Simulation summary

crystal  case  method  remark  result
4H-SiC:Cd (P63mc, [Cd] = 3.0×10²¹ cm⁻³, 6.25% of C sites)  r2SCAN cell dimensions of the dopant-free crystal, periodic neutral dopants, h site 4-fold coordinated by Si, local point group 3m, spin-orbit effects excluded  DFT (r2SCAN)  not checked against measurements; the structure may be peculiar to so small a cell; another form is close in energy, and other methods may prefer it  normalised unfolded VB group velocity vs. the undoped VB, at the one-hole-per-dopant Fermi level 0.73; spectral weight retained by the unfolded valence band at the level one hole per dopant would reach 64 %; share of the band on Cd in the valence band at the level that one hole per dopant would reach 0.3 %; undoped valence-band weight on the to-be-substituted atom at E_F for a hole density equal to the dopant density 4.6 %
bare GaAs(110)  band of the Ga-N stretch of N bonded to two C and Ga (mixed with the motion of the slab's own bonds; skeletal bend at N bonded to two C and Ga; the lower in wavenumber of 2 such; one mode per cell) at the reacting site after the step SiMe3(NMe2) → SiMe3* + NMe2*, 1.4 nm² cell  r2SCAN+rVV10  the product may have lower forms  harmonic vibrational frequency 329 cm⁻¹; harmonic vibrational frequency upon H-to-D isotopic substitution 291 cm⁻¹